Calculated properties

calcite CaCO3, at 4 GPa by DFT (PBEsol) → volume strain εV -4.588 %
ScAs2AlO6 in R3, at 7.5 GPa by DFT (PBEsol) → length of lattice vector a 5.394 Å, length of lattice vector c 13.97 Å, crystallographic density Dx 4.498 g/cc, average nearest-neighbor distance 1.858 Å, mean distance between the scandium site and the 3 closest atoms 1.965 Å